Calculations on an oxygen vacancy in a stack of (001)-oriented monoclinic HfO2 between two TiN(111) electrodes (7.4 Å from the electrode's outer plane at interface 1, in the monoclinic HfO2, at a site bonded to 3 Hf, 6.3×10¹³ per cm²) with LAK (remark: one site in one model) yield a charge state adopted at the electrode's Fermi energy of 0.00 e and a defect-induced gain in Bader electrons of the electrode of 0.01.
Calculations on V_O in an Mo(110)/m-HfO2(010)/Mo(110) stack with 5.6 extra O atoms per nm² (9.8 Å from the electrode's outer plane at interface 1, in the monoclinic HfO2, at a site bonded to 3 Hf, 9.4×10¹³ per cm²) with HSE06 hybrid DFT (remark: one site in one model; another charge is nearly as low) yield a charge state adopted at the electrode's Fermi energy of 0.00 e, a defect-induced gain in Bader electrons of the electrode of 0.00 and a smallest Hf-Hf separation across the vacancy of 3.28 Å.
Calculations on Al on Zr's site in a stack of monoclinic ZrO2(010) between TiN(001) electrodes with 5.5 more O per nm² (8.4 Å from the electrode's outer plane at interface 1, in the monoclinic ZrO2, at a site bonded to 7 O, 9.2×10¹³ per cm²) with LAK (remark: one site in one model) yield a charge state adopted at the electrode's Fermi energy of -1 e, a defect-induced gain in Bader electrons of the electrode of -0.37 and a q_B(Al), the net Bader charge of 2.60 e.
With r2SCAN meta-GGA, we obtain for the O vacancy in W(110)/m-HfO2(010)/W(110) (9.7 Å from the electrode's outer plane at interface 1, in the monoclinic HfO2, at a site bonded to 3 Hf, 9.4×10¹³ per cm²) (remark: one site in one model; another charge is nearly as low) a charge state adopted at the electrode's Fermi energy of 1 e, a defect-induced gain in Bader electrons of the electrode of 0.24 and a smallest Hf-Hf separation across the vacancy of 3.44 Å.